Simulation summary

According to r2SCAN+rVV10, Cl1 Cs1 F2 Ge1 (No. 11) has an energy above the ground-state hull of 61 meV/atom, an atomization energy per atom of 3.90 eV per atom and a density of 3.71 g/cm3.